r2SCAN+rVV10 run on Rb3AuClF (P21/m) finished: formation enthalpy = -1.76 eV/atom
DFT-r2SCAN run on TaCrGaC (P63mc) finished: formation enthalpy = -0.31 eV/atom
DFT-r2SCAN run on yttrium aluminum silicide Y2AlSi2 (No. 127) finished: formation enthalpy = -0.77 eV/atom
r2SCAN+rVV10 run on C17H13NO2 (No. 4) finished: formation enthalpy = -0.10 eV/atom
DFT-r2SCAN run on strontium gold gallium silicide Sr2Au4GaSi3 (No. 115) finished: formation enthalpy = -0.54 eV/atom
DFT-r2SCAN run on NbV3Ru2 (Cmmm) finished: formation enthalpy = -0.29 eV/atom
r2SCAN+rVV10 run on Au2Bi3 intermetallic (No. 11) finished: formation enthalpy = 0.04 eV/atom
DFT-r2SCAN run on RhAl6 intermetallic (No. 63) finished: formation enthalpy = -0.35 eV/atom